Simulation summary

* clean ruthenium (0001) surface, tricarbonyl(1,3-cyclohexadiene)ruthenium adsorbed on a full inhibitor layer of trimethoxy(propyl)silane (bound by Si(nPr)(OMe)3 → SiC6H15O3* + ½ H2; 1.9 per nm²), less one molecule per cell,, A = 1.57 nm² per cell: optB88-vdW//r2SCAN+rVV10 (remark: not checked against measurements) molecular ΔE_ads (negative for binding) -1.19 eV
* Sr7Au3 (space group P63mc), r2SCAN structure: r2SCAN with spin–orbit coupling ballistic conductance per unit area across the (0001) plane 0.180 ×10¹⁵ S/m², ballistic conductance per unit area across the (10-10) plane 0.165 ×10¹⁵ S/m², ballistic conductance per unit area across the (11-20) plane 0.167 ×10¹⁵ S/m², ballistic conductance per unit area across the (10-11) plane 0.173 ×10¹⁵ S/m²
* hydroxylated monoclinic ZrO2(-111), with 4.5 bridging OH per nm², reaction O-H* + HfCpCl3 → O-Hf(C5H5)Cl2* + HCl (HfCpCl3 = trichloro(cyclopentadienyl)hafnium), 1.33 nm² cell: rev-vdW-DF2//r2SCAN+rVV10 (remark: r2SCAN+rVV10 missed its lab check on barriers; a higher saddle may lie on the way; an unconfirmed saddle) apparent barrier (transition state vs. separated reactants) -1.08 eV
* H2O impurity (one molecule, intact or as two OH) in underdense amorphous InGaZnO4 (5.24 g/cm³), at a site beside a void where it rests at charge 0 as two hydroxyls, with O bonded to Ga at 1.97 Å, Zn at 2.06 Å, In at 2.42 Å, and O bonded to Ga at 1.96 Å, Ga at 1.98 Å, Fermi level at the conduction band minimum, against water vapour: r2SCAN meta-GGA (remark: a learned potential made the glass; not checked against measurements, and a related check on crystals missed; without dispersion; one site in one model) defect formation energy, q = 0 -1.31 eV
* excess Zn atom in non-crystalline W2N, optimized from starting points in the largest free-volume pockets, avg. over sites: r2SCAN meta-GGA (remark: this method missed its lab check; a learned potential made the glass; single hops understate the barrier to diffusion) activation energy of the lowest-barrier elementary jump 1.41 eV, dissolution energy at the saddle point of the lowest-barrier hop, relative to bulk Zn 1.88 eV
* phenol adsorbed on amorphous Al2O3 with 7.2 OH per nm², coverage 0.90 per nm², intact: rev-vdW-DF2//r2SCAN+rVV10 (remark: not checked against measurements; one small patch, and a learned potential made the glass; the surface is metastable, as it has a lower form) adsorbate binding energy Eb (more negative = stronger binding) -1.08 eV
* Sc-Al compound ScAl (space group Pm-3m), hydrogen interstitial defect, ground-state configuration, H adjacent to 2 Al and 4 Sc: r2SCAN meta-GGA Bader charge on H -1.00 e, QTAIM atomic basin volume of H 8.3 Å3
* cleavage of the Si–O bond by aqueous H2PO4⁻ in the Si(OH)2F-OSiH3 cluster model of SiO2, 3 extra explicit H2O, [etchant] = 1 M, associative pathway: r2SCAN-D4/SMD//B3LYP-D4 (remark: this method missed its lab check) effective activation Gibbs energy at 25 °C (maximum rise above the lowest preceding minimum, reactants included) 44.0 kJ/mol, log10 of the reaction rate per bond in 1/s from the Eyring equation at 25 °C with 1 M etchant 5.1
* gas-phase dissociative ionization e⁻ + HfCl3(acac) → HfCl2(acac) + Cl⁺ + 2 e⁻, acac: acetylacetonato: r2SCAN-D4//ωB97X-D3(BJ) (remark: not checked against measurements) minimum energy thermochemically required for the reaction at 0 K 17.24 eV
* amorphous In-Zn mixed oxide with a molar In-to-Zn ratio of 1:1, O atom (neighbours In at 2.11 Å (which has 5 O), In at 2.13 Å (6 O), In at 2.22 Å (5 O)), pristine, quenched model 4, 1 eV broadening, energies calibrated against the measured ZnO peak: r2SCAN with a full core hole (remark: not checked against measurements; a learned potential made the glass) O K-edge absorption intensity at the top of peak 1 of 4 (as a cross section) 1.12 Mb, O K-edge XANES peak height (absolute cross section, 2nd of 4 peaks) 0.76 Mb, O K-edge XANES intensity at the top of peak 3 of 4 (as a cross section) 0.57 Mb, photoabsorption cross-section σ at O K-edge peak 4 of 4 0.36 Mb
* gaseous Sr(nacnac)2, nacnac: N,N'-dimethyl-2,4-pentanediiminato: PBE0-D3(BJ) coordination bond length Sr-N, central atom to ligand 2.478 Å, IAO charge on the central Sr 1.82 e, QTAIM atomic charge q(Sr) at the central atom 1.62 e
* 5-layer stack of WS2 in AbA BcB CaC BcB CbC stacking, stacking listed bottom to top, anions in uppercase: DFT-LDA (remark: not checked against measurements; the LDA lacks long-range dispersion) interlayer adhesion energy per interface 12.24 meV Å⁻²